Pd6Zn2B [Fm-3m], (111) surface, 13.7 Å film by HSE06 → computed band gap 0.00 eV
LuIrSn [P-62m], (10-10) facet, 19.3-Å-thick slab by HSE12 → computed band gap 0.00 eV